Calculated properties

Calculations on ZnMgHg2Se2Te2 (Pmm2, no. 25) (superlattice, 1/1 stacking) with PET-OMAD-S (machine-learned potential) yield a Hill-averaged shear modulus G_H of 13.79 GPa and an aggregate Young's modulus Y (VRH) of 37.59 GPa.

With PBE+D3(BJ), we obtain for calcium hydride (Fm-3m, no. 225) a Hill-averaged shear modulus G_H of 33.74 GPa, an aggregate Young's modulus Y (VRH) of 81.62 GPa, a c11 of 97.70 GPa, a c12 of 21.38 GPa, a c44 of 31.08 GPa and a Poisson's ratio (Voigt–Reuss–Hill average) of 0.209.

Calculations on HfZrSnSiO8 (I-4m2) (1 + 1 superlattice) with MACE-MPA-0 (machine-learned potential) yield a Hill-averaged shear modulus G_H of 59.95 GPa, an aggregate Young's modulus Y (VRH) of 163.2 GPa, a c11 of 311.7 GPa, a c12 of 92.54 GPa, a c13 of 139.1 GPa and a c33 of 432.2 GPa.

Calculations on Ga3In3P2As2Sb2 (Pmn21, no. 31) (superlattice, 2/2 stacking) with PET-MAD-S 1.6+D3(BJ) (machine-learned potential) yield a Hill-averaged shear modulus G_H of 30.94 GPa, an aggregate Young's modulus Y (VRH) of 78.97 GPa, a Poisson's ratio (Voigt–Reuss–Hill average) of 0.276, a Vickers hardness H_V from an empirical formula of 4.673 GPa, a polycrystalline longitudinal sound velocity of 4.327 km s⁻¹ and a transverse elastic wave velocity in the polycrystal of 2.407 km s⁻¹.

With EAM (force field), we obtain for Co2PdPtNi4 (P2/m) (1 + 1 superlattice) a Hill-averaged shear modulus G_H of 63.25 GPa and an aggregate Young's modulus Y (VRH) of 170.2 GPa.

With PET-OMat-S+D3(BJ) (machine-learned potential), we obtain for tungsten sulfoselenide (P-6m2, no. 187) (superlattice, 2/2 stacking) a Hill-averaged shear modulus G_H of 39.20 GPa, an aggregate Young's modulus Y (VRH) of 96.02 GPa and a Poisson's ratio (Voigt–Reuss–Hill average) of 0.225.

Calculations on Hf2S2TeSe (P3m1) (1 + 1 superlattice) with PBE+D3(BJ) yield a Hill-averaged shear modulus G_H of 24.76 GPa, an aggregate Young's modulus Y (VRH) of 60.10 GPa, a c11 of 108.8 GPa, a c12 of 20.34 GPa, a c13 of 10.01 GPa and a c33 of 46.13 GPa.

With PET-OMAD-S (machine-learned potential), we obtain for CsSnBrI2 perovskite (P4/mmm) a Hill-averaged shear modulus G_H of 7.50 GPa, an aggregate Young's modulus Y (VRH) of 19.74 GPa, a c11 of 44.09 GPa, a c12 of 3.21 GPa, a c13 of 5.14 GPa and a c33 of 45.86 GPa.

Calculations on Cd2Hg2SeSTe2 (Pmm2) (1 + 1 superlattice) with Stillinger-Weber (force field) yield a Hill-averaged shear modulus G_H of 20.39 GPa and an aggregate Young's modulus Y (VRH) of 53.60 GPa.

With MACE-MPA-0 (machine-learned potential), we obtain for Y2TaNbO8 (P-1) (2 + 2 superlattice) a Hill-averaged shear modulus G_H of 61.18 GPa, an aggregate Young's modulus Y (VRH) of 159.9 GPa, a Poisson's ratio (Voigt–Reuss–Hill average) of 0.307, a polycrystalline longitudinal sound velocity of 5.897 km s⁻¹, a transverse elastic wave velocity in the polycrystal of 3.115 km s⁻¹ and an elastic Debye temperature θ_D of 444.1 K.

With GGA-PBEsol, we obtain for Ba2TaSnO6 (P4/mmm) (1 + 1 superlattice) a Hill-averaged shear modulus G_H of 79.38 GPa and an aggregate Young's modulus Y (VRH) of 199.1 GPa.

With PET-OMAD-S (machine-learned potential), we obtain for ScVSi2 (Pmn21) a Hill-averaged shear modulus G_H of 83.99 GPa, an aggregate Young's modulus Y (VRH) of 208.5 GPa and a maximum zone-centre vibrational frequency of the computational cell of 437.5 cm-1.

With PET-OMat-S (machine-learned potential), we obtain for Zn2SeTe (P3m1) a Hill-averaged shear modulus G_H of 22.56 GPa, an aggregate Young's modulus Y (VRH) of 58.28 GPa, a c11 of 79.10 GPa, a c12 of 35.64 GPa, a c13 of 23.86 GPa and a c33 of 94.58 GPa.

With PET-MAD-S 1.6 (machine-learned potential), we obtain for SnTiSi2Ge4 (P-42m, no. 111) (superlattice, 1/1 stacking) a Hill-averaged shear modulus G_H of 21.85 GPa and an aggregate Young's modulus Y (VRH) of 59.07 GPa.

Calculations on Mo6WNb (Pmmm, no. 47) (superlattice, 1/1 stacking) with PET-OMAD-S (machine-learned potential) yield a Hill-averaged shear modulus G_H of 91.34 GPa and an aggregate Young's modulus Y (VRH) of 244.3 GPa.

With SevenNet-0 (machine-learned potential), we obtain for NbTaAsP (Cm, no. 8) (superlattice, 1/1 stacking) a Hill-averaged shear modulus G_H of 62.83 GPa, an aggregate Young's modulus Y (VRH) of 168.2 GPa, a maximum zone-centre vibrational frequency of the computational cell of 333.2 cm-1, a Poisson's ratio (Voigt–Reuss–Hill average) of 0.339, a polycrystalline longitudinal sound velocity of 5.271 km s⁻¹ and a transverse elastic wave velocity in the polycrystal of 2.604 km s⁻¹.